Simulation summary

bare Mo(110) versus amorphous Si3N4 with 4.3 NH2 and 4.3 NH per nm², initial uptake of Mo(C6H6)2 after the inhibitor bis(dimethylamino)dimethylsilane (100 Pa; a layer with a one-molecule gap in each cell wherever it stays), precursor at 10 Pa / transition-state theory on optB88-vdW//r²SCAN+rVV10 (no better than guessing on published processes) (remark: r2SCAN+rVV10 missed its lab check on sticking probabilities; first steps on ideal surfaces, not a film's selectivity; one patch of a glass that a learned potential made; the limits are for a further step that takes 1 s or no time; the slab has a lower form; this approach missed its lab check on selectivity; uptake on Mo(110) may be too high; uptake on Si3N4 may be too low) / lower bound on log10(r_uptake on Mo(110) / r_uptake on Si3N4) at 150 °C: 15.0 / lower bound on log10(r_uptake on Mo(110) / r_uptake on Si3N4) at 250 °C: 13.1 / lower bound on log10(r_uptake on Mo(110) / r_uptake on Si3N4) at 350 °C: 11.8 / upper bound of log_10(r_Mo(110)/r_Si3N4), r = uptake rate, at 150 °C: 17.5 / upper bound of log_10(r_Mo(110)/r_Si3N4), r = uptake rate, at 250 °C: 15.0 / upper bound of log_10(r_Mo(110)/r_Si3N4), r = uptake rate, at 350 °C: 13.3